ScInN2 (I41/amd) / optB86b-vdW (remark: doubtful: it includes the strain energy of another functional's geometry) / formation enthalpy: -0.96 eV per atom
(100) As2 O1 Sr4 surface (#139), t_film = 12.0 Å / SevenNet-0 (machine-learned potential) / γ_surf: 0.48 J m⁻²